Computed values

* trigonal In2AlN3 in P3m1, ε_biax = +1% in the (0001) plane: PBEsol+D3 electron effective mass 0.08 electron masses
* monoclinic Rb2NaAgTi2O6 in C2, [001], [010] shear strain component = +4.5%: PBEsol (remark: doubtful: the differences between the cells may be largely numerical noise or rounding) electron effective mass 0.91 electron masses
* HfZrO4 in Pc, +2% biaxial strain in the (100) plane: PBEsol electron effective mass 1.20 electron masses
* tetragonal CaCu2O4 in I4_1/a, ε_biax = -4.5% in the (001) plane: r2SCAN electron effective mass 2.19 electron masses
* trigonal Al3SbAs2 in P3m1: r2SCAN electron effective mass 0.33 electron masses
* orthorhombic Ca3ZnF8 in Cmmm: PBEsol electron effective mass 0.59 electron masses
* rhombohedral LiNbO3 in R3c, uniaxial strain ε = +0.5% along [1-100]: PBE (remark: doubtful) electron effective mass 1.14 electron masses
* Ca3PCl3 perovskite: PBE electron effective mass 0.44 electron masses
* PbSnO2 in P4mm: PBE+D3(BJ) electron effective mass 0.26 electron masses
* rhombohedral AlBNAs in R3m: revPBE+D3(BJ) electron effective mass 0.35 electron masses
* tetragonal InGa2N3 in I-4m2, uniaxial strain ε = -2% along [001]: PBEsol electron effective mass 0.09 electron masses
* ScIn2AlN4 in P3m1: PBEsol electron effective mass 0.18 electron masses
* rhombohedral Mg2ZrSiO6 in R3: PBE electron effective mass 0.95 electron masses
* rhombohedral Ga5AlN6 in R3: PBEsol electron effective mass 0.20 electron masses
* Sr2ZrTiO6 in P4/mmm, at 3 GPa: WC electron effective mass 0.58 electron masses
* Cs2LiVS4 in Fddd, +2.4% uniaxial strain along [010], other dimensions held: LDA electron effective mass 1.36 electron masses